r2SCAN+rVV10 gives the reaction O-H* + Zr(NMe2)4 → O-Zr(NMe2)3* + HNMe2 (Zr(NMe2)4 = tetrakis(dimethylamido)zirconium) on model ruthenium native oxide, disordered RuO$_{2}$ on Ru(0001), OH density 3.8 per nm² (in-plane cell area 1.57 nm²) (remark: one patch of a glass that a learned potential made) a d(Zr–O) of the new bond in the product of 1.94 angstrom.